First-principles data

- Br$_6$CeKNa$_2$ (R3, #146): r2SCAN+U E$_f$ -2.0 eV atom⁻¹
- Al$_5$Ir$_6$Zr (Cmmm, #65): r²SCAN plasma frequency ω$_p$ 4.62 eV, √⟨v_F²⟩ 7.00 ×10⁵ m/s, ρλ 16.6 ×10⁻¹⁶ Ω m², lowest plasma frequency ω$_p$ 3.33 eV, largest intraband plasma frequency 6.27 eV, resistivity scaling figure of merit ρλ for the best axis 8.56 ×10⁻¹⁶ Ω m²